{"compound": "amorphous SiBCN with 8% H (modelled as Si28B24N54C8H10)", "system": "reaction Si-N + HF → Si-F + H-N of one molecule with one Si-N bond, at one 1.83 Å bond picked for a low product, with the attacked Si bonded to 3 N and 1 C, and the leaving N to 1 B and 2 Si at angles of 97° and 127° to the bond", "method": "PBE0-D3(BJ) on r2SCAN+rVV10 geometries", "remark": "not checked against measurements; the glass is a bond-switching model; this glass's gap and easiest reactions may be those of defects", "insertion energy of the intact molecule from the gas phase to a site beside the bond in the empty glass [eV]": -0.25}
{"compound": "gaseous CrOCl3⁻", "system": "triplet, anion of: trichlorooxochromium", "method": "B2GP-PLYP-D3(BJ)//ωB97X-D3(BJ)", "remark": "the singlet is spin-contaminated, so the true gap is probably about twice this", "singlet–triplet electronic energy gap (ES − ET) [eV]": 0.35}
{"compound": "SiCl₂CH₃* → CH₃* + SiCl₂* over Ni-terminated δ-Ni₂Si (100) (b < a < c)", "method": "RPBE//rev-vdW-DF2", "remark": "not checked against measurements", "reaction energy with each species adsorbed separately [eV]": 0.54}
{"compound": "AlMe2Cl adsorbed on α-quartz SiO2(10-10) with 7.6 vicinal silanols per nm²", "system": "molecularly adsorbed at 0.76 per nm²", "method": "RPA@PBEsol//r2SCAN+rVV10", "remark": "not checked against measurements; counts from the monomer, though the vapour can be largely dimers", "Ead (negative values indicate attraction to the surface) [eV]": -1.18}
{"compound": "bare rutile SnO2(110)", "system": "ordered monolayer of the thiol C12H26S (R-SH → RS* + H*, R = dodecyl, H* on a surface anion)", "method": "rev-vdW-DF2", "remark": "not checked against measurements; sensitive to the slab's thickness; a small difference, which magnifies errors; at one density or more, the slab's gap closes, so charge may pass between its sides", "differential reaction energy per molecule from 3.11 to 4.66 molecules/nm² (negative = favorable) [eV]": -1.0}
{"compound": "the reaction RuO* → Ru* + O* on Ru/Si-terminated CsCl-type RuSi(110)", "method": "r2SCAN+rVV10//rev-vdW-DF2", "remark": "this method puts whole depositions too far uphill", "reaction energy with each species adsorbed separately [eV]": -0.58}
{"compound": "cubic AlSb", "system": "substitutional tin impurity at the aluminum site, N_defect = 1e20 cm^-3, charge state +1, free-carrier scattering omitted", "method": "PBEsol (partly with r2SCAN force constants) + T-matrix and Boltzmann transport", "remark": "the same calculation in r2SCAN missed its lab check on dopants that give free carriers; the defect's scattering is probably a little low", "average defect scattering rate of 0.5 THz phonons from the force-constant difference alone [ns⁻¹]": 0.0043, "average defect scattering rate of 1 THz phonons from the force-constant difference alone [ns⁻¹]": 0.13, "average defect scattering rate of 1.5 THz phonons from the force-constant difference alone [ns⁻¹]": 3.3, "average defect scattering rate of 2 THz phonons from the force-constant difference alone [ns⁻¹]": 15, "average defect scattering rate of 3 THz phonons from the force-constant difference alone [ns⁻¹]": 2.6}
{"compound": "tetragonal (P42/nmc) HfO2 with Ba on 9.38% of the cation sites and compensating vacancies on 4.69% of the O sites", "system": "stress-free, one quasi-random Hf29Ba3O61 cell", "method": "r2SCAN+rVV10", "remark": "this method missed its lab check; a more distorted form of the stress-free polar phase is lower; the tetragonal cell is distorted, and is tetragonal only on average", "energy above the polar orthorhombic phase (Pca2_1) [meV per formula unit]": -66.8}
{"compound": "Ir–O bond cleavage in adsorbed IrO on Ir(211), leaving Ir* and O*", "method": "harmonic transition-state theory on r2SCAN+rVV10//rev-vdW-DF2", "remark": "the same calculation in rev-vdW-DF2 missed its lab check on barriers; the barrier may be too low, as DFT didn't follow the whole path", "log₁₀ of the forward rate constant kf (s⁻¹) at 200 °C": 0.2, "log₁₀ of the forward rate constant kf (s⁻¹) at 300 °C": 2.3, "log₁₀ of the forward rate constant kf (s⁻¹) at 400 °C": 3.8, "log₁₀(k_−1/s⁻¹), reverse step, per site with θ = 1 for each reacting adsorbate, T = 300 °C": 3.3}
{"compound": "half-monolayer (2×1) phase of O in triply coordinated sites on Mo(110)", "system": "surface Mo atom (bonded to O and 10 Mo, and to C of the adsorbate; 1.0 Å below the adsorbate-free surface's top heavy atom) beside reacted AlEt3 (split into C4H10Al (on O) and C2H5 (on Mo)), adsorbed at a surface density of 0.89 × 10¹⁴ per cm²", "method": "r2SCAN ΔSCF on r2SCAN+rVV10 geometries", "remark": "its lab check passed, but had no case like this; other products may be lower", "Mo 3d5/2 core-level binding energy relative to EF (calibrated against one experimental peak) [eV]": 228.18, "Mo 3d5/2 BE shift from the substrate signal [eV]": 0.28, "initial-state Mo 3d5/2 chemical shift referenced to the substrate signal [eV]": 0.36, "screening component of the substrate-referenced molybdenum 3d5/2 binding-energy shift [eV]": -0.08}
{"compound": "the reactant complex of the gas-phase protolysis Ir(MeCp)(cod) + CH3OH → Ir(CH3O)(cod) + MeCpH", "system": "singlet; MeCpH: 1-methylcyclopentadiene, cod: 1,5-cyclooctadiene", "method": "ωB97X-D3(BJ)", "ΔS(298 K, 1 bar) relative to separated reactants [J/(mol K)]": -155.4, "Hirshfeld charge of the first reactant fragment [e]": 0.04}
{"compound": "Al₃Ti", "space_group": "I4/mmm", "system": "vacancy-assisted sodium migration, substituting for Al, as a complex with a vacant Al site", "method": "RPBE on r2SCAN geometries", "remark": "not checked against measurements; an upper bound; activation energies built on it missed their lab check", "in-plane migration barrier, (001) plane [eV]": 0.96, "upper bound on the migration barrier for three-dimensional diffusion [eV]": 1.39, "energy of the highest solute–vacancy exchange transition state above the lowest-energy solute–vacancy pair [eV]": 0.17}
{"compound": "the reaction cyclo[CH(SiCl)CHCHCHCH]* → cyclo[CH(Si)CHCHCHCH]* + Cl* on Co/Si-terminated CoSi2(110)", "method": "r2SCAN+rVV10//rev-vdW-DF2", "remark": "not checked against measurements", "reaction energy with each species adsorbed separately [eV]": 0.11}
{"compound": "dipolar dissociation (DD) channel e⁻ + SeO₂(OH) → O⁻ + [SeO(OH)]⁺ + e⁻ (gas phase)", "method": "PBE0-D3(BJ)//ωB97X-D3(BJ)", "remark": "not checked against measurements", "thermodynamic energy threshold E_thr at 0 K [eV]": 10.29}
{"compound": "amorphous organosilicate dielectric (SiCOH) averaging 0.67 methyl groups per silicon atom (simulated as Si₂₇C₁₈O₄₅H₅₄)", "system": "reaction Si-O + CH3OH → Si-OCH3 + H-O of one molecule with one Si-O bond, for one representative 1.62 Å Si–O bond, attacked Si coordinated by 3 O and 1 C, leaving O by 2 Si, Si–O–Si angle 150°", "method": "r2SCAN on r2SCAN+rVV10 geometries", "remark": "not checked against measurements; the glass is a bond-switching model", "insertion energy of the intact molecule from the gas phase to a site beside the bond in the empty glass [eV]": -0.12}
{"compound": "TiO₂ in the rutile structure with 4 Ta in place of Ti and 1 vacant Ti site for every 16 formula units", "system": "most stable configuration found, fully relaxed cell, F₂₂₂ symmetry, parent rutile axes a ≤ b, monodomain response at 0 K and fixed strain", "method": "LDA", "remark": "the same calculation in r2SCAN+rVV10 missed its lab check; the rutile cell can't hold a distortion that may lower it; functionals disagree on whether it's polar; undoped rutile TiO2 comes out much too soft", "lowest principal static dielectric constant": 107, "intermediate principal static dielectric constant": 159, "static dielectric constant εs (largest principal component)": 286}
{"compound": "Te + Ba system (two neutral atoms in free space)", "system": "lowest-energy state found, classical scattering from the repulsive branch, as a function of c.m. collision energy", "method": "scalar-relativistic LDA", "remark": "not checked against measurements", "diffusion cross-section Q⁽¹⁾ at E = 100 eV [Å²]": 6.43, "diffusion cross-section Q⁽¹⁾ at E = 300 eV [Å²]": 3.95, "diffusion cross-section Q⁽¹⁾ at E = 1000 eV [Å²]": 2.16, "diffusion cross-section Q⁽¹⁾ at E = 3000 eV [Å²]": 1.14}
{"compound": "structurally distorted (100)-oriented cubic TaN with a bare surface", "system": "C atom (in C3H5O2; bonded to 2 H and 2 C) of reacted EtCOOH (split into C3H5O2 (on Ta) and H (on Ta)), adsorbed at a surface density of 0.65 × 10¹⁴ per cm²", "method": "PBEsol ΔSCF on r2SCAN+rVV10 geometries", "remark": "not checked against measurements; the thin slab distorts; the surface is metastable, as it has a lower form; the slab is probably too thin, so it may be 0.4 eV off; other products may be lower; the hole is probably overscreened in this small cell", "core-level C 1s binding-energy shift (relative to C bonded to 2 H and 2 C in gaseous EtCOOH, after adding the adsorbate-free surface's work function) [eV]": -1.71}
{"compound": "low-density non-crystalline InGaZnO₄ (mass density 4.75 g/cm³)", "system": "In atom (neighbours O at 2.05, 2.10, 2.26 and 2.40 Å; H at 1.76 Å; nearest metal Zn at 3.13 Å; 1.76 Å from the defect) at interstitial H (charge -1; as H on metal; nearest metals In at 1.8 Å, Ga at 2.7 Å, Zn at 2.8 Å, Ga at 3.1 Å and In at 3.3 Å)", "method": "HSE06 on r2SCAN geometries", "remark": "such values missed their lab check, which had only other elements; a learned potential made the glass; usually not the lowest form at this charge", "indium-115 quadrupolar coupling C_Q [MHz]": -389, "asymmetry parameter η of the electric field gradient tensor": 0.77}
{"compound": "Al₉Co₂", "space_group": "P2₁/c", "system": "r2SCAN-relaxed structure, a < b < c", "method": "PBEsol + Boltzmann transport with a constant mean free path", "remark": "the same calculation in r2SCAN missed its lab check; so anisotropic that a polycrystal's value can lie far from the mean", "directionally averaged low-field Hall coefficient R0 at T = 295 K [×10⁻¹⁰ m³/C]": 2.49}
{"compound": "a-InGaZnO (In:Ga:Zn = 1:1:2)", "system": "O atom (bonded to 2 Ga and 1 Zn; 3.71 Å from the defect) at interstitial H (charge -1; as H on metal; nearest metals Zn at 1.7 Å, In at 1.9 Å, Zn at 3.2 Å, Ga at 3.3 Å and Ga at 3.3 Å)", "method": "HSE06 on r2SCAN geometries", "remark": "such values missed their lab check; a learned potential made the glass; usually not the lowest form at this charge", "C_Q(¹⁷O) [MHz]": 5.45}
{"compound": "electron-attachment-induced cleavage of vapor-phase CoF₂Cl into neutral CoF₂ and the atomic chlorine anion", "method": "CCSD(T)//ωB97X-D3(BJ)", "remark": "not checked against measurements", "thermodynamic energy threshold E_thr at 0 K [eV]": -1.52}
{"compound": "AlN(10-10), with one NH2 on each top Al and one H on each top N", "system": "band of the antisymmetric N-H stretch of weakly hydrogen-bonded NH2 bonded to Al (3 modes per cell) at the reacting site after the step N-H* + HfCl4 → N-HfCl3* + HCl, 0.9 nm² cell", "method": "rev-vdW-DF2", "remark": "the product may have lower forms", "intensity-weighted average harmonic wavenumber [cm⁻¹]": 3442}
{"compound": "4H-SiC", "space_group": "P63mc", "system": "Er on C's site, 4H polytype, quasi-cubic (k) C site, charge +3, Er relaxed off the site, like an interstitial beside a vacancy", "method": "r²SCAN", "Er–Si distance (3rd to 4th nearest Si among the neighbors of Er and of its initial site) [Å]": 2.74, "k_stretch(Er–Si) for the 3rd–4th closest Si to Er among those adjacent to it or to its initial site [eV/Å²]": 6.2}
{"compound": "an O vacancy with added S near the interface of amorphous Al2O3 on amorphous InGaZnO4", "system": "0.2 Å into the amorphous InGaZnO4 from interface 1", "method": "r²SCAN", "remark": "one site in one model; one charge is only metastable; the glass itself may hold the carrier; the same calculation in HSE06 missed its lab check", "Fermi level above the amorphous InGaZnO₄ VBM at which charge states +2 and +1 have equal formation energy [eV]": 1.75}
{"compound": "amorphous HfO2 with 6.7 OH per nm²", "system": "Cl atom (bonded to Al, and to Hf of the surface) of intact adsorbed AlCl3, coverage 0.84 per nm²", "method": "HSE06 ΔSCF on r2SCAN+rVV10 geometries", "remark": "not checked against measurements; one small patch, and a learned potential made the glass; a bond of the surface opens", "Cl 2p3/2 XPS chemical shift referenced to the Cl atom bonded to Al in the free AlCl₃ molecule [eV]": -2.66}
{"compound": "gas-phase dissociation NsBu2⁻ → CH3CH2CH(CH3)NC(CH3)CH2CH3 + H⁻", "system": "parent molecule: di-sec-butylaminyl radical", "method": "ωB97M-V//ωB97X-D3(BJ)", "remark": "not checked against measurements", "D(0 K) [eV]": 1.27}
{"compound": "Al(CH3)2Cp adsorbed on Al-terminated RuAl(100)", "method": "optB88-vdW//rev-vdW-DF2", "remark": "the same calculation in rev-vdW-DF2 missed its lab check on binding energies", "ΔG of adsorption at 200 °C and a pressure of 10 Pa, harmonic adsorbate model [eV]": -0.17, "ΔG of adsorption at 300 °C and a pressure of 10 Pa, harmonic adsorbate model [eV]": 0.15, "ΔG of adsorption at 400 °C and a pressure of 10 Pa, harmonic adsorbate model [eV]": 0.46}
{"compound": "Au", "space_group": "Fm-3m", "system": "Y_Au at the ISF on the (111) plane, referenced to the corresponding site in the bulk crystal", "method": "PBEsol on rescaled r2SCAN geometries (VASP)", "remark": "not checked against measurements", "relative energy of the site with local hexagonal stacking at a distance of 1.2 Å from the middle of the fault [eV]": -0.031, "site energy at 3.6 Å from the fault center (cubic stacking) [eV]": -0.023}
{"compound": "WCl₄ on Si-terminated tetragonal WSi₂(112) with 14.5 preadsorbed Si atoms/nm²", "system": "simulation cell of 1.24 nm² in the surface plane", "method": "optB88-vdW//rev-vdW-DF2", "remark": "the same calculation in rev-vdW-DF2 missed its lab check on clean surfaces; the surface itself rearranges; an adsorbed state may be short-lived; the search may have missed a lower arrangement of the layer", "adsorption energy, with more negative values meaning stronger binding [eV]": -3.14}
{"compound": "a-InGaZnO (In:Ga:Zn = 2:3:1)", "system": "In atom (bonded to 6 O; to 5 O without the defect; 3.51 Å from the defect) at an O vacancy holding two H (charge +2; as one H on metal and a hydroxyl; the missing O was bonded to 2 In, 1 Ga and 1 Zn; nearest metals Ga at 1.8 Å, In at 2.2 Å, Zn at 2.5 Å, In at 2.5 Å and In at 3.6 Å)", "method": "r²SCAN", "remark": "such values missed their lab check, which had only other elements; a learned potential made the glass", "indium-115 quadrupolar coupling C_Q [MHz]": 373, "asymmetry parameter η of the electric field gradient tensor": 0.28}
{"compound": "gaseous CoF2Cl", "system": "name: chlorodifluorocobalt", "method": "ωB97X-D3(BJ)", "charge on the Co atom from Hirshfeld population analysis (HPA) [e]": 0.61, "Hirshfeld partial charge on each fluorine atom [e]": -0.24, "charge on the Cl atom from Hirshfeld population analysis (HPA) [e]": -0.13, "Hirshfeld atomic spin population of cobalt": 3.06, "spin population (Hirshfeld) of each fluorine atom": 0.29, "Hirshfeld atomic spin population of chlorine": 0.35}